Computed values

| compound | space group | system | method | remark | result | experiment |
|---|---|---|---|---|---|---|
| InAlN2 | R-3m | - | WC | - | calculated direct gap E_g,dir 2.270 eV | Al0.5In0.5N (alloy, wurtzite, P63mc): optical gap = 2.56 eV (film, sputtered on sapphire, degenerate n-type 10^20-10^21 cm-3, Burstein-Moss shifted) |
| hexagonal ScAlB₄ | P6/mmm | superlattice with 1/1 periodicity | mBEEF | - | atomic volume 9.2 Å3/atom | - |
| tetragonal Sc₂AsN | P4/mmm | - | r²SCAN | - | D(E) averaged from about 0.2 eV below to about 0.2 eV above E_F 0.059 states/eV per atom | - |
| trigonal In₃AlAs₂Sb₂ | P3m1 | -2% strain applied along the [0001] axis | HSEsol | - | calculated direct gap E_g,dir 0.237 eV; stress along the uniaxial loading direction (positive for tension) -2.281 GPa | - |
| zinc-blende HgS | - | +1% (001) biaxial strain | r²SCAN | - | crystallographic density D_x 7.388 g/cm^3; nearest-neighbor distance averaged over all atoms 2.571 Å; d_min(Hg–first shell) 2.571 Å; distance from mercury to the furthest atom in its first coordination sphere 2.571 Å; perpendicular strain ε_⊥ along the (001) normal -1.596 % | unstrained HgS (black, cubic, F-43m): density = 7.7 g/cm³ (298 K) |
| LaScNi4In2 | P-6m2 | - | HSE | - | bulk modulus 92 GPa | - |
| triclinic Ta₂TiSnS₈ | P-1 | - | HSE06+D3(BJ) | - | D(E) averaged from about 0.4 eV below to about 0.4 eV above E_F 0.344 states/eV per atom; highest phonon frequency at q = 0 for the cell used in the calculation 368.6 1/cm | - |
| LiCuGa2Se2S2 | C2 | -1.2% biaxial strain in the (010) plane | r²SCAN | - | energy relative to the unstrained structure 1.373 meV atom⁻¹; ⟨σ_∥⟩ (tension positive) -0.907 GPa | - |
| tetragonal RhPdZnAl | P4mm | at 6 gigapascals | optB88-vdW | - | D(E) averaged from about 0.2 eV below to about 0.2 eV above E_F 0.300 states/eV per atom; ⟨v_F⟩ 6.018 10⁵ m/s | - |
| tetragonal Cu₂AlBSe₄ | I-4 | +1.5% strain applied along the [001] axis | HSE | - | average transverse strain -0.549 % | - |
| CaCuTeF | P4/nmm | +1.5% biaxial strain in the (001) plane, other dimensions held | SevenNet-0 (machine-learned potential) | without LO-TO splitting | ω_max(Γ) 249 1/cm | - |
| rhombohedral K₇TaO₆ | R3 | - | GGA-PBEsol | - | atomic volume 17.6 Å3/atom | - |
| cubic ordered Ti₀.₅Zr₀.₅Zn | Fm-3m | using the HfZrZn₂ cell parameters | GGA-PBEsol | doubtful | λ 0.080; electron mean free path λ (300 K) 14.91 nm | - |
| scheelite-type LuVO₄ | - | - | HSE06+BSE | doubtful | ground-state direct-exciton binding energy 0.825 eV; excitation energy of the lowest-lying bright excitonic state 3.875 eV; BSE refractive index at 589 nm 2.325 | - |
| orthorhombic TaNbRu | Fmm2 | - | LDA | doubtful: it includes the strain energy of another functional's geometry | mixing enthalpy with respect to I4/mmm Ta₂Ru and I4/mmm Nb₂Ru -2.152 meV atom⁻¹ | - |
| orthorhombic Sc₃Hf₂AlRh₆ | Immm | -2.4% (010) biaxial strain | r²SCAN | - | a-axis lattice constant 4.437 Å; cell parameter along the b axis 6.618 Å; unit cell dimension c 13.28 Å; crystallographic density D_x 9.675 g/cm^3; nearest-neighbor distance averaged over all atoms 2.729 Å; d_min(Al–first shell) 2.750 Å | - |